Computed values

NbCrN in P4/nmm, Pb substituting for Nb, 1 in 8; DFT (r2SCAN); N(E) within ~0.4 eV of E_F 0.432 states/eV per atom